Computed values

According to r²SCAN, TaCrMnGa [F-43m] has an interband ε_2 at 0.5 eV of 35, an interband ε_2 at 0.75 eV of 26, an interband ε_2 at 1 eV of 23, an interband ε_2 at 1.25 eV of 24, an interband ε_2 at 1.5 eV of 21 and an interband ε_2 at 2 eV of 23.
According to r2SCAN+U, Mn2Si4O11 [P-1] has a dE_g/dP of 33.7 meV/GPa, a computed bandgap volume deformation potential α_V of -2.72 eV, a computed V(∂E_g^dir/∂V) of -2.40 eV, a logarithmic volume derivative of the magnetic moment of 0.13 and a bulk modulus of 80.6 GPa.
At the r²SCAN level, SrLaCuO4 [I4mm] shows a second-order elastic constant C11 of 271 GPa, a second-order elastic constant C12 of 64.2 GPa, a second-order elastic constant C13 of 101 GPa, a second-order elastic constant C33 of 252 GPa, a second-order elastic constant C44 of 76.6 GPa and a second-order elastic constant C66 of 70.0 GPa.
At the r²SCAN level, beta-HfMo2O8 [C2/c] shows a m_h* (10° from a) of 2.5 m_0, a b-axis hole effective mass of 4.1 m_0 and a m_h at 10° to the (001) plane normal of 6.9 m_0.
According to r2SCAN+rVV10, Ac2NCl3 [Ibam] has a dE_g/dP of -158 meV/GPa, a computed bandgap volume deformation potential α_V of 6.20 eV, a computed V(∂E_g^dir/∂V) of 6.51 eV and a bulk modulus of 39.1 GPa.
According to r²SCAN, Zr4BiSbAs2 [P-6m2] has a 4d-projected local density of states at the Fermi level per eV per zirconium atom of 0.50, a 6s-projected local density of states at the Fermi level per eV per bismuth atom of 0.006, a 6p-projected local density of states at the Fermi level per eV per bismuth atom of 0.043, a 5s-projected local density of states at the Fermi level per eV per antimony atom of 0.004, a 5p-projected local density of states at the Fermi level per eV per antimony atom of 0.037 and a 4s-projected local density of states at the Fermi level per eV per arsenic atom of 0.001.
At the r²SCAN level, Y3Mg2Rh3Zn [Amm2] shows an incompressibility of 92 GPa.
According to r2SCAN+rVV10, Rb2LiCaBr5 [Cmc21] has a convex hull distance ΔE_hull of 9 meV atom⁻¹, an atomization energy per atom of 3.49 eV/atom and a density ρ of 3.53 g/cc.